cubic Nb (111)/hexagonal NbSe2 (0001) | r2SCAN+rVV10 | work of separation: 2.37 J/m² | shortest distance across: 2.53 Å | contact potential: -1.93 eV
R-3c InBO3(10-11) on P4/ncc Sr3SiO5(110) | r2SCAN+rVV10 | work of separation: 1.19 J/m² | shortest distance across: 2.07 Å | interface dipole: 2.19 eV
P63/mmc ZrNi3(10-10) on Fm-3m YSb(100), fit 2 | r2SCAN+rVV10 | work of separation: 2.30 J/m² | shortest distance across: 2.50 Å | contact potential: 0.691 eV
cubic TaN (100)/monoclinic LuNbO4 (110) | r2SCAN+rVV10 (remark: this method failed a lab check: work of separation) | work of separation: 1.47 J/m²
R-3c AlF3(11-20) on Pnma Ca2SiO4(100) | r2SCAN+rVV10 | work of separation: 2.03 J/m² | shortest distance across: 1.81 Å | interface dipole: 4.29 eV
cubic V3Ge (110)/hexagonal Zn (0001), fit 2 | r2SCAN+rVV10 | work of separation: 3.44 J/m² | shortest distance across: 2.56 Å | contact potential: -0.401 eV
orthorhombic BaZnF4 (110)/tetragonal CuInS2 (110), fit 2 | r2SCAN+rVV10 | work of separation: 0.830 J/m² | shortest distance across: 2.11 Å | interface dipole: -0.395 eV
R-3m CuGaO2(01-12) on P4/nmm BaHCl(001) | r2SCAN+rVV10 | work of separation: 0.489 J/m² | shortest distance across: 2.48 Å | interface dipole: 0.212 eV
trigonal Sc2C (0001)/tetragonal BaCu2O2 (100) | r2SCAN+rVV10 (remark: this method failed a lab check: work of separation) | work of separation: 3.79 J/m²
hexagonal Sc5Si3 (10-10)/cubic Sc2O3 (110) | r2SCAN+rVV10 (remark: this method failed a lab check: work of separation) | work of separation: 1.87 J/m²
orthorhombic ZrGeTe4 (010)/cubic Cu3VSe4 (110) | r2SCAN+rVV10 | work of separation: 0.415 J/m² | shortest distance across: 2.56 Å | interface dipole: 0.0897 eV
cubic PbF2 (111)/rhombohedral SnSb2Te4 (0001) | r2SCAN+rVV10 | work of separation: 0.346 J/m² | shortest distance across: 3.62 Å | interface dipole: -0.0204 eV
hexagonal C (0001)/orthorhombic CaNb2O4 (011) | r2SCAN+rVV10 (remark: this method failed a lab check: work of separation) | work of separation: 0.986 J/m²
orthorhombic CuSbS2 (001)/tetragonal PbTiO3 (100) | r2SCAN+rVV10 | work of separation: 0.549 J/m² | shortest distance across: 1.98 Å | interface dipole: 0.462 eV
cubic Pt (100)/tetragonal TiGa3 (001), fit 3 | r2SCAN+rVV10 | work of separation: 5.67 J/m² | shortest distance across: 2.63 Å | contact potential: 1.59 eV
tetragonal CdAs2 (110)/monoclinic SrAl4O7 (100) | r2SCAN+rVV10 | work of separation: 0.689 J/m² | shortest distance across: 2.23 Å | interface dipole: 2.19 eV
Im-3m Mo(110) on P-421c Pd4S(100), fit 2 | r2SCAN+rVV10 | work of separation: 4.75 J/m² | shortest distance across: 2.54 Å | contact potential: -0.287 eV
P63/mmc Mo2GaC(0001) on Fd-3m Ge(111) | r2SCAN+rVV10 (remark: this method failed a lab check: work of separation) | work of separation: 3.07 J/m²
tetragonal HgCdTe2 (100) [zincblende (110)]/tetragonal CuGaSe2 (110) | r2SCAN+rVV10 | work of separation: 0.299 J/m² | shortest distance across: 2.71 Å | interface dipole: -0.519 eV
F-43m BeTe(110) on P4mm BaTiO3(110), fit 3 | r2SCAN+rVV10 | work of separation: 1.09 J/m² | shortest distance across: 1.53 Å
orthorhombic MoO3 (100)/cubic ZnTe (110), fit 2 | r2SCAN+rVV10 | work of separation: 0.204 J/m² | shortest distance across: 2.70 Å | interface dipole: 1.48 eV
trigonal HfS2 (0001)/monoclinic Ba2Bi2O5 (100) | r2SCAN+rVV10 | work of separation: 0.551 J/m² | shortest distance across: 1.99 Å | interface dipole: 2.17 eV
P63/mmc CaIn2P2(10-10) on Fdd2 Ba3P4(010) | r2SCAN+rVV10 | work of separation: 0.518 J/m² | shortest distance across: 2.60 Å | interface dipole: 0.741 eV
Bi (0001) in contact with baryte-structured BaSO4 (001) | r2SCAN+rVV10 (remark: this method failed a lab check: a work of adhesion's change between two substrates) | work of separation: 0.230 J/m² | work of adhesion (at most twice the metal's surface energy): 0.234 J/m² | contact angle: 104 degrees